We ran HSE06 with spin-orbit coupling where it matters, averaged at 300 K, over all directions on Al2Te3 (aluminium telluride) (No. 9) (carriers: holes) and found that its HSE06 mean hole effective mass m_h* is 0.55 m₀.

We ran HSE06 with spin-orbit coupling where it matters, averaged at 300 K, over all directions on CdMgS4Zn2 (No. 25) and found that its HSE06 mean hole effective mass m_h* is 0.76 m₀.

When Ag2Cl8MgSn2 (No. 12) is calculated with HSE06 with spin-orbit coupling where it matters, averaged at 300 K, over all directions, the HSE06 mean hole effective mass m_h* is 2.40 m₀.

When Ag2Al6AsP3S4 (No. 10) is calculated with HSE06 with spin-orbit coupling where it matters, averaged at 300 K, over all directions, the HSE06 mean hole effective mass m_h* is 0.57 m₀.

We ran HSE06 with spin-orbit coupling where it matters, averaged at 300 K, over all directions on BeCdSSe (No. 9) (carriers: holes) and found that its HSE06 mean hole effective mass m_h* is 0.49 m₀.

We ran HSE06 with spin-orbit coupling where it matters, averaged at 300 K, over all directions on BeTe2Zn (No. 122) and found that its HSE06 mean hole effective mass m_h* is 0.42 m₀.

When BeMgSe2 (No. 122) is calculated with HSE06 with spin-orbit coupling where it matters, averaged at 300 K, over all directions, the HSE06 mean hole effective mass m_h* is 0.86 m₀.

When NiAs-type MgSe (P63/mmc) is calculated with HSE06 with spin-orbit coupling where it matters, averaged at 300 K, over all directions, the HSE06 mean hole effective mass m_h* is 1.09 m₀.

We ran HSE06 with spin-orbit coupling where it matters, averaged at 300 K, over all directions on AgAl3P2S2 (No. 26) and found that its HSE06 mean hole effective mass m_h* is 1.01 m₀.

We ran HSE06 with spin-orbit coupling where it matters, averaged at 300 K, over all directions on Al4Sb2SeTe2 (No. 36) (carriers: holes) and found that its HSE06 mean hole effective mass m_h* is 0.81 m₀.

When AlSbTe2Zn2 (No. 9) (carriers: holes) is calculated with HSE06 with spin-orbit coupling where it matters, averaged at 300 K, over all directions, the HSE06 mean hole effective mass m_h* is 0.46 m₀.

We ran HSE06 with spin-orbit coupling where it matters, averaged at 300 K, over all directions on Cd2PbS3 (No. 31) (carriers: holes) and found that its HSE06 mean hole effective mass m_h* is 1.39 m₀.

When CaMgTe2 (No. 166) is calculated with HSE06 with spin-orbit coupling where it matters, averaged at 300 K, over all directions, the HSE06 mean hole effective mass m_h* is 0.58 m₀.

We ran HSE06 with spin-orbit coupling where it matters, averaged at 300 K, over all directions on ordered Hg0.125Cd0.875Te (No. 216) and found that its HSE06 mean hole effective mass m_h* is 0.49 m₀.

We ran HSE06 with spin-orbit coupling where it matters, averaged at 300 K, over all directions on ordered AlAs0.75P0.25 (No. 121) and found that its HSE06 mean hole effective mass m_h* is 0.60 m₀.

When Mg4InSbTe4 (Imm2) (carriers: holes) is calculated with HSE06 with spin-orbit coupling where it matters, averaged at 300 K, over all directions, the HSE06 mean hole effective mass m_h* is 0.52 m₀.

We ran HSE06 with spin-orbit coupling where it matters, averaged at 300 K, over all directions on SrMgSbCl (P4/nmm) and found that its HSE06 mean hole effective mass m_h* is 0.79 m₀.

We ran HSE06 with spin-orbit coupling where it matters, averaged at 300 K, over all directions on BeCdTe2 (No. 122) and found that its HSE06 mean hole effective mass m_h* is 0.50 m₀.

We ran HSE06 with spin-orbit coupling where it matters, averaged at 300 K, over all directions on Al2As2TeZn (No. 36) (carriers: holes) and found that its HSE06 mean hole effective mass m_h* is 0.49 m₀.

We ran HSE06 with spin-orbit coupling where it matters, averaged at 300 K, over all directions on MgZnBe2Te4 (C2221) and found that its HSE06 mean hole effective mass m_h* is 0.56 m₀.

We ran HSE06 with spin-orbit coupling where it matters, averaged at 300 K, over all directions on Cu2HgSiTe3S (Cm) and found that its HSE06 mean hole effective mass m_h* is 0.31 m₀.

When CaN2Th (No. 166) is calculated with HSE06 with spin-orbit coupling where it matters, averaged at 300 K, over all directions, the HSE06 mean hole effective mass m_h* is 0.99 m₀.

We ran HSE06 with spin-orbit coupling where it matters, averaged at 300 K, over all directions on MgAl2As2Te (Cmc21) (carriers: holes) and found that its HSE06 mean hole effective mass m_h* is 0.59 m₀.

We ran HSE06 with spin-orbit coupling where it matters, averaged at 300 K, over all directions on CaPbS2 (No. 227) (carriers: holes) and found that its HSE06 mean hole effective mass m_h* is 0.61 m₀.